DFT results

- substrate-free Hf0.5Zr0.5O2 film with a thickness of 8 cation layers, cut parallel to the (001) plane of the polar Pca21 crystal, P along c, Hf and Zr ordered on alternate planes, 1×2 in-plane supercell, transfer of 1 O²⁻ per 53 Å² from the negative side to the positive side: PBEsol on r²SCAN+rVV10 geometries (remark: not checked against measurements) surface formation energy (mean of both faces) 1.86 J/m^2, E − E(bulk monoclinic P21/c) 439.5 meV per cation, total energy of the corresponding bulk phase relative to the bulk m-phase (P21/c) 55.8 meV per cation, vacuum level offset ΔE_vac (positive polar face minus negative polar face) -0.41 eV
- Ni2Si (dinickel silicide) (space group No. 62), (0 1 2) face, outer planes as cut: Ni/Ni/Si/Si at depths of 0.0/0.1/0.3/0.5 Å, axes: 5.0 × 3.7 × 7.0 Å: optB88-vdW//rev-vdW-DF2 (remark: not checked against measurements) surface formation energy 2.02 J/m^2
- substrate-free HfO2 film with a thickness of 4 cation layers, cut parallel to the (010) plane of the polar Pca21 crystal, polar axis: c, in-plane lattice: relaxed, reference area: as cut, adsorbates: none: r²SCAN on r²SCAN+rVV10 geometries (remark: not checked against measurements) surface formation energy (mean of both faces) 2.03 J/m^2, E − E(bulk monoclinic P21/c) 896.1 meV per cation, total energy of the corresponding bulk phase relative to the bulk m-phase (P21/c) 61.7 meV per cation, absolute electrostatic potential energy difference between the vacuum regions on either side of the slab 0.00 eV
- W (tungsten) (space group No. 229), (7 5 0) face, vicinal to (110), no surface reconstruction: RPBE on rescaled PBEsol geometries (remark: not checked against measurements) surface formation energy 3.37 J/m^2; vs experiment: W (Im-3m): mean surface energy = 2.9 J/m² (crystal-vapor)
- m-ZrO2 (111) slab in vacuum (P21/c, 5 cation layers), NH3 coverage of 3 per 49 Å² on each side: LDA on r²SCAN+rVV10 geometries (remark: not checked against measurements) surface formation energy (mean of both faces, relative to the crystal and free NH3 at 0 K) 0.18 J/m^2, relative energy ΔE taking the bulk m-phase (P21/c) and isolated NH3 at 0 K as zero 57.0 meV per cation, adsorption energy per NH3 relative to the bare film (negative if favorable) -1.372 eV
- 6-cation-layer unsupported (112) slab of anatase TiO2 (space group I41/amd), O → NH substitution, 1 per 29 Å² on each side: PBEsol on r²SCAN+rVV10 geometries (remark: not checked against measurements) surface formation energy (mean of both faces, relative to the crystal and free NH3 and H2O at 0 K) 1.45 J/m^2, ΔE_rxn of the bare slab with NH3, evolving H2O, per O exchanged for NH (negative if exothermic) 1.039 eV
- substrate-free (001) film of beta-Ga2O3 (C2/m) made up of 6 cationic layers, indexed using lattice parameters 12.2, 3.0 and 5.8 Å, applied biaxial strain of -2%, nothing adsorbed: LDA on r²SCAN+rVV10 geometries (remark: not checked against measurements) surface formation energy (mean of both faces, relative to the equally strained crystal) 1.92 J/m^2, energy relative to the bulk β (C2/m) phase without strain 362.4 meV per cation, energy of the equally strained crystal that it was cut from relative to the bulk β (C2/m) phase without strain 5.7 meV per cation, absolute electrostatic potential energy difference between the vacuum regions on either side of the slab 0.00 eV
- Al3Sc (scandium trialuminide), (2 2 3) face, L12 structure, unreconstructed, vicinal to (111), lowest-energy edge termination in PBEsol at midway chemical potentials, whose least coordinated atom is Sc with 7 neighbours, with 0.33 more Sc atoms per period than the crystal and its terraces would have: GGA-PBEsol (remark: not checked against measurements) surface formation energy (chemical potentials midway between the pure elements' limits) 1.51 J/m^2